We ran PET-OMat-S (machine-learned potential) on rhombohedral NiAlPSe (space group No. 160) and found that its compression modulus is 80 GPa. When ZnCdSn2P3As (space group P1) is calculated with MACE-MPA-0 (machine-learned potential), the compression modulus is 64 GPa. We ran DFT-PBEsol on trigonal Zr5VN6 (space group No. 164) (remark: not the ground state; doubtful) and found that its compression modulus is 274 GPa. When tetragonal La2NiZnC (space group No. 123) is calculated with hybrid DFT (HSE06), the compression modulus is 82 GPa. We ran SevenNet-l3i5 (machine-learned potential) on tetragonal TiVW2 (space group No. 123) and found that its compression modulus is 204 GPa. We ran DFT-PBEsol on SnSb3 (space group R-3m) and found that its compression modulus is 43 GPa. We ran hybrid DFT (HSE06) on orthorhombic Sc4P3S (space group No. 65) and found that its compression modulus is 106 GPa. We ran DFT-PBEsol on Zn3CdAs4P4 (space group P1) and found that its compression modulus is 56 GPa. When monoclinic Sr2IrCd (space group No. 8) is calculated with DFT (r2SCAN), the compression modulus is 24 GPa. We ran SevenNet-l3i5 (machine-learned potential) on MgAg2Sn (space group P4/mmm) and found that its compression modulus is 62 GPa. When triclinic Be2Zn3CdSe2S2Te2 (space group No. 1) is calculated with PET-MAD-S 1.6+D3(BJ) (machine-learned potential), the compression modulus is 63 GPa. When rhombohedral Sn3Ge6Si (space group No. 160) is calculated with PET-OMat-S (machine-learned potential), the compression modulus is 50 GPa. We ran DFT-PBEsol on CdBeSSe (space group P3m1) and found that its compression modulus is 65 GPa. We ran DFT-PBEsol on TaMoRuPt (space group Pmmm) and found that its compression modulus is 290 GPa. We ran DFT-PBEsol on Sr2AuAl7 (space group P-4m2) and found that its compression modulus is 63 GPa. We ran DFT-PBEsol on orthorhombic PbMgSnSe3 (space group No. 44) and found that its compression modulus is 56 GPa. When MgSc2Hf (space group P4/mmm) is calculated with DFT-PBEsol, the compression modulus is 62 GPa. We ran MACE-MPA-0 (machine-learned potential) on Na2CoSnO4 (space group P2/m) and found that its compression modulus is 93 GPa. When SbTaO4 (space group Cmc21) is calculated with DFT-PBEsol, the compression modulus is 78 GPa. We ran DFT (r2SCAN) on monoclinic BaSr7Sn16 (space group No. 6) and found that its compression modulus is 25 GPa. We ran DFT-PBEsol on tetragonal CaPtAl3 (space group No. 107) and found that its compression modulus is 84 GPa. We ran DFT-PBEsol on Cs2MgCdBr6 (space group Fm-3m) and found that its compression modulus is 29 GPa. When monoclinic Ba3MoO6 (space group No. 12) is calculated with DFT-PBEsol, the compression modulus is 98 GPa. When monoclinic MoNbW2C2 (space group No. 6) is calculated with SevenNet-0 (machine-learned potential), the compression modulus is 259 GPa. When tetragonal Rh3ZnGa2 (space group No. 123) is calculated with hybrid DFT (HSE06), the compression modulus is 205 GPa. We ran SevenNet-l3i5 (machine-learned potential) on hexagonal CaRhAs (space group No. 187) and found that its compression modulus is 81 GPa. We ran DFT-PBEsol on triclinic Ba4BiSb3O10 (space group No. 1) and found that its compression modulus is 47 GPa. We ran DFT-PBEsol on Ti3V3MoW2Co3 (space group Imm2) and found that its compression modulus is 221 GPa. We ran hybrid DFT (HSE06) on La2ZnO2 (space group I4/mmm) and found that its compression modulus is 58 GPa. We ran HISS on tetragonal CaTiCu2Ge (space group No. 119) and found that its compression modulus is 85 GPa. We ran DFT-PBEsol on orthorhombic Al2In2BiAsSb2 (space group No. 42) and found that its compression modulus is 49 GPa. When hexagonal Nb2BAs (space group No. 194) is calculated with PET-OMAD-S (machine-learned potential), the compression modulus is 181 GPa.